First-principles data

the 8-formula-unit perovskite CaTiO3 cell containing 1 Ca in place of Ti and 1 vacant O site (lowest arrangement found, stress-free) was studied in GGA-PBEsol (remark: not checked against measurements), where its energy relative to 0.875 perovskite CaTiO3 + 0.25 rock-salt CaO equals 297.7 meV per formula unit.